First-principles data

According to LDA, YbRuIn<sub>2</sub> (Cmcm) has a density of states within about 0.2 eV of the Fermi energy of 0.455 states/eV per atom. At the vdW-DF-cx level, InAg2Sn4 (C2/m) (on the lattice of PdAg2Sn4) shows a density of states within about 0.2 eV of the Fermi energy of 0.405 states/eV per atom.